Formula	System	Method	Remark	Result
clean (110) surface of tungsten	reaction Hf(MeCp)2Me2 → C14H19Hf* + H* (by C-H scission; Hf(MeCp)2Me2 = dimethylbis(methylcyclopentadienyl)hafnium) at a full inhibitor layer of aniline (bound by aniline → C6H6N* + ½ H2; 2.0 per nm²), less one molecule per cell,, 1.48 nm² cell	rev-vdW-DF2//r2SCAN+rVV10	not checked against measurements; an unconfirmed saddle	saddle-point energy relative to the isolated reactants -0.71 eV; Ea from the adsorbed state 0.26 eV; ΔETS, inhibited minus uninhibited surface, each at its best site 1.35 eV
non-crystalline SiO₂ with 4.1 surface OH groups per square nanometer	reaction O-[C3H9Si]* + Mo(NMe2)4 → O-Mo(NMe2)3* + [C3H9Si]NMe2 (Mo(NMe2)4 = tetrakis(dimethylamido)molybdenum) at a full inhibitor layer of (dimethylamino)trimethylsilane (bound by SiMe3(NMe2) + H* → SiC3H9* + C2H7N; 2.8 per nm²), 1.45 nm² cell	HSE06-D3(BJ)//r2SCAN+rVV10	not checked against measurements; one patch of a glass that a learned potential made; the slab has a lower form	saddle-point energy relative to the isolated reactants 2.59 eV; Ea from the adsorbed state 3.17 eV; reaction energy between isolated reactants and isolated products 0.05 eV
non-crystalline HfO₂ with 6.7 surface OH groups per square nanometer	reaction O-[C3H9Si]* + Hf(NMe2)4 → O-Hf(NMe2)3* + [C3H9Si]NMe2 (Hf(NMe2)4 = tetrakis(dimethylamido)hafnium) at a full inhibitor layer of chlorotrimethylsilane (bound by SiMe3Cl + H* → SiC3H9* + HCl; 2.5 per nm²), 1.19 nm² cell	optB88-vdW//r2SCAN+rVV10	not checked against measurements; an unconfirmed saddle; one patch of a glass that a learned potential made; other bonds change too	saddle-point energy relative to the isolated reactants 0.61 eV; Ea from the adsorbed state 1.80 eV
clean (100) surface of TiN	reaction Ru(chd)(CO)3 → Ru(chd)(CO)2* + CO* (Ru(chd)(CO)3 = tricarbonyl(1,3-cyclohexadiene)ruthenium) at a full inhibitor layer of pyridine (bound by pyridine → C5H4N* + ½ H2; 4.5 per nm²), less one molecule per cell,, 1.78 nm² cell	optB88-vdW//r2SCAN+rVV10	not checked against measurements	saddle-point energy relative to the isolated reactants 0.90 eV; Ea from the adsorbed state 1.58 eV; ΔETS, inhibited minus uninhibited surface, each at its best site 1.65 eV; final-state energy with products adsorbed, relative to reactants at infinite separation 0.03 eV
NH₂/NH-terminated amorphous Si₃N₄ (4.3 NH₂/nm², 4.3 NH/nm²)	reaction N-H* + WOCl4 → N-WOCl3* + HCl, 1.16 nm² cell	r2SCAN+rVV10	this method missed its lab check on barriers; its edge-sharing tetrahedra may be unusually reactive; one patch of a glass that a learned potential made; the saddle may be that of another motion; the slab has a lower form	saddle-point energy relative to the isolated reactants -0.58 eV
clean (0001) surface of ruthenium	reaction Hf(OtBu)4 → Hf(OtBu)3* + OtBu* (Hf(OtBu)4 = tetrakis(tert-butoxo)hafnium) at a full inhibitor layer of 3-hexyne (bound by hexyne → C6H9* + ½ H2; 3.2 per nm²), 1.57 nm² cell	r2SCAN+rVV10	not checked against measurements; from a constrained structure, not a true saddle; the inhibitors move aside, over an unknown barrier	saddle-point energy relative to the isolated reactants 4.30 eV; Ea from the adsorbed state 5.32 eV; ΔETS, inhibited minus uninhibited surface, each at its best site 6.74 eV
amorphous Si₂₈B₂₄N₅₄C₈H₁₀ cell representing SiBCN with 8 at.% H	reaction B-N + H2O → B-OH + H-N of one molecule with one B-N bond, at one 1.44 Å bond picked for a low product, with the attacked B bonded to 2 N and 1 C, and the leaving N to 1 H and 2 B at angles of 104° and 114° to the bond	rev-vdW-DF2 on r2SCAN+rVV10 geometries	barely checked against measurements; the glass is a bond-switching model; this glass's gap and easiest reactions may be those of defects; probably about 0.2 eV too low, to judge by coupled cluster on molecules	ETS (vs. free gas + empty glass) 1.15 eV; energy barrier relative to the most stable pre-reaction complex at the bond 1.30 eV
OH-covered wurtzite CoO(0001) (5.7 bridging OH/nm²) as a model for the native oxide on Co	reaction Hf(OiPr)4 → Hf(OiPr)3* + OiPr* (Hf(OiPr)4 = tetraisopropoxohafnium), 1.40 nm² cell	r2SCAN+rVV10	this method missed its lab check on barriers; the saddle may be that of another motion	saddle-point energy relative to the isolated reactants -1.86 eV
clean (111) surface of copper	reaction [C4H9S]* + Hf(OtBu)4 → OtBu* + [C4H9S]Hf(OtBu)3* (Hf(OtBu)4 = tetrakis(tert-butoxo)hafnium) at a full inhibitor layer of butanethiol (bound by BuSH → C4H9S* + ½ H2; 6.1 per nm²), less one molecule per cell,, 1.48 nm² cell	rev-vdW-DF2//r2SCAN+rVV10	not checked against measurements; a higher saddle may lie on the way; a surface atom is drawn up, over an unknown barrier; an inhibitor lifts off the surface, over an unknown barrier; an unconfirmed saddle	saddle-point energy relative to the isolated reactants 1.94 eV; Ea from the adsorbed state 2.68 eV
fluorine-doped silicate glass (SiOF) with 7 at% F (Si₃₆F₈O₆₈ supercell)	reaction Si-O + HF → Si-F + H-O of one molecule with one Si-O bond, lowest found in a search over such bonds	r2SCAN on r2SCAN+rVV10 geometries	barely checked against measurements; the glass is a bond-switching model; probably about 0.2 eV too low, to judge by coupled cluster on molecules; the attacked bond doesn't fully break	ETS (vs. free gas + empty glass) 0.71 eV
GaAs(110), with one OH on each top Ga and one H on each top As	etch step *Ga + *AsH2 + HCl(g) → *Ga-Cl + AsH3(g) (HCl turning AsH2 into AsH3; once the site has reacted with 1 HCl), 1.35 nm² cell	ωB97M-V//r2SCAN+rVV10	not checked against measurements; a barrierless path may exist; a higher saddle may lie on the way; a lower path may exist; a surface atom is also pulled from its site; the saddle covers only a later part of the step; the surface is metastable, as it has a lower form	ΔETS (relative to the separated reactants) 0.29 eV
clean (110) surface of molybdenum	reaction Hf(NMe2)4 → C8H23HfN4* + H* (by C-H scission; Hf(NMe2)4 = tetrakis(dimethylamido)hafnium) at a full inhibitor layer of aniline (bound by aniline → C6H6N* + ½ H2; 2.6 per nm²), 1.54 nm² cell	rev-vdW-DF2//r2SCAN+rVV10	not checked against measurements	saddle-point energy relative to the isolated reactants 0.94 eV; Ea from the adsorbed state 1.70 eV; ΔETS, inhibited minus uninhibited surface, each at its best site 3.76 eV